Calculated properties

Cr2Se2ClI (Pmm2) (+1% biaxial strain in the (001) plane) was studied in evGW@r2SCAN, where its calculated band gap equals 1.9 eV.

Ag5Ca4Sr (#123) was studied in HSE06 hybrid DFT, where its density of states within about 0.2 eV of the Fermi level equals 0.608 states/eV per atom.

Within r2SCAN meta-GGA, CuCo2 (#164) is found to have a density of states within about 0.2 eV of the Fermi level of 0.524 states/eV per atom, a mean Fermi velocity of 5.073 10⁵ m/s, a spin polarisation near the Fermi level of -48.84 % and a largest spin moment on one atom of 1.870 μB.

Within DFT (PBEsol), Au8Pt (#139) is found to have a bulk modulus of 186 GPa.

Y2SeO6 (#121) (-2% (110) biaxial strain) was studied in DFT (PBEsol), where its calculated band gap equals 3.6 eV.

Within mTASK, orthorhombic TiBaO3 (sheared by +1.5% between the [010] and [100] axes) (remark: doubtful) is found to have a hole mass (harmonic mean over directions) of 1.446 m_e.

Hg3Ni2Zr (#191) was studied in DFT-LDA, where its density of states within about 0.2 eV of the Fermi level equals 0.788 states/eV per atom.

Within SevenNet-0 (machine-learned potential), NiPtRhCo (#47) is found to have a volume of 13 Å³ per atom.

In4SiO8 (#12) (under an applied pressure of 8 GPa) was studied in r2SCAN meta-GGA (remark: doubtful), where its hole mass (harmonic mean over directions) equals 3.737 m_e.

Pb5Se4Te (I4/mmm) was studied in DFT-LDA (remark: doubtful: it includes the strain energy of another functional's geometry), where its energy of formation equals -0.5 eV per atom.

Within r2SCAN meta-GGA, GaRhRuMn (#160) (under an applied pressure of 3 GPa) is found to have a volume of 13 Å³ per atom.

In3TlAl2Sb6 (Pmm2) was studied in DFT (PBEsol), where its energy of formation equals 0.0 eV per atom.

Within SOGGA, Al2Co2Ir2MnHf (#115) (remark: doubtful: it includes the strain energy of another functional's geometry) is found to have an energy of formation of -0.6 eV per atom.

Ir4Co4RhHf3 (#10) was studied in DFT (PBEsol), where its volume equals 14 Å³ per atom.

Zn6Si2NF (#225) was studied in HSE06 hybrid DFT (remark: doubtful: it includes the strain energy of another functional's geometry), where its energy of formation equals 0.2 eV per atom.

Within vdW-DF-cx, PtVTiS6 (#8) (remark: doubtful: it includes the strain energy of another functional's geometry) is found to have an energy of formation of -1.0 eV per atom.